ωB97X-D3(BJ) predicts that the exchange reaction MoI4(g) + Zn(C2H5)2(g) → Mo(C2H5)I3(g) + Zn(C2H5)I(g) has a Mo-I distance (reacting bond in the first reactant) of 2.53 Å, a Mo-I Mayer bond order (reacting bond in the first reactant) of 1.28, a Hirshfeld charge on the Mo in the first reactant of 0.34 e, a Zn-C distance (reacting bond in the second reactant) of 1.96 Å, a Zn-C Mayer bond order (reacting bond in the second reactant) of 0.97 and a Hirshfeld charge on the Zn in the second reactant of 0.48 e.